DFT results

At the PET-OMAD-S (machine-learned potential) level, ZrTaW in Imma shows a formation energy of -0.05 eV/atom.